Lu5Ge3C in P63/mcm, r2SCAN structure by LAK + Boltzmann transport with a constant mean free path (remark: the same calculation in r2SCAN missed its lab check; so anisotropic that a polycrystal's value can lie far from the mean) → single-band carrier concentration at 295 K from the absolute value of the mean RH 2.95 ×10²² cm⁻³, Hall mobility at 295 K divided by the mean free path in nm 0.767 cm²/(V s)
*Al(C2H5)3I + *TiI3 → *Al(C2H5)2I + *Ti(C2H5)I3 on Al-terminated Al3Ti(110) by optB88-vdW//rev-vdW-DF2 (remark: this method puts whole depositions too far uphill) → reaction energy with each species adsorbed separately -0.26 eV
Si(100) 2×1 with each dimer OH-capped on one atom and H-capped on the other, the OH-capped atoms all on the same side of the row, and 1.7 Cl per nm² substituted for OH, reaction OH(surface) + HCl(g) → Cl(surface) + H2O(g), 1.18 nm² cell by RPBE//r2SCAN+rVV10 (remark: r2SCAN+rVV10 missed its lab check on metals) → mean reaction energy between zero coverage and this coverage -0.20 eV, incremental reaction energy, averaged from 0.8 per nm² up to this coverage -0.21 eV
surface reaction C2H5(a) → CH3(a) + CH2(a) on Si-terminated MnP-structured RhSi(011) (axes b < a < c) by harmonic transition-state theory on RPBE//rev-vdW-DF2 → 200 °C forward rate constant, log10(k/s⁻¹) -12.1, 300 °C forward rate constant, log10(k/s⁻¹) -7.7, 400 °C forward rate constant, log10(k/s⁻¹) -4.7, base-10 logarithm of the per-site reverse rate constant in s⁻¹ at 300 °C and unit coverages -4.9
isolated neutral As–Cs diatomic system, lowest electronic state found, spin-unrestricted by scalar-relativistic r2SCAN → Nα − Nβ at R = 1.4 Å 0.00, Nα − Nβ at R = 1.5 Å 0.00, Nα − Nβ at R = 1.6 Å 0.00, Nα − Nβ at R = 1.8 Å 0.00, Nα − Nβ at R = 2 Å 0.00, Nα − Nβ at R = 2.2 Å 0.00
atomic Cl adsorbed on Si-terminated NbSi2(10-12) by optB88-vdW//rev-vdW-DF2 (remark: the same calculation in rev-vdW-DF2 missed its lab check on binding energies) → harmonic-oscillator adsorption free energy at 10 Pa, 200 °C -2.66 eV, harmonic-oscillator adsorption free energy at 10 Pa, 300 °C -2.45 eV, harmonic-oscillator adsorption free energy at 10 Pa, 400 °C -2.24 eV
ZnF2(110), reaction Zn* + 2 F* + SiI4(g) → Zn vacancy + ZnFI(g) + SiFI3(g) at a top Zn atom (originally bonded to 5 F), 1.65 nm² cell by HSE06-D3(BJ)//r2SCAN+rVV10 (remark: r2SCAN+rVV10 missed its lab check on which materials etch) → overall energy of reaction per atom etched 2.18 eV
gaseous Rh(SiH3)(CO)2, name: dicarbonyl(silyl)rhodium by ωB97M-V//ωB97X-D3(BJ) → C 2p character of the excess-electron orbital in the relaxed anion 33 %, Rh 4d character of the excess-electron orbital in the relaxed anion 16 %, O 2p character of the excess-electron orbital in the relaxed anion 14 %, Rh 5s character of the excess-electron orbital in the relaxed anion 12 %, Si 3p character of the excess-electron orbital in the relaxed anion 12 %, Si 3s character of the excess-electron orbital in the relaxed anion 5 %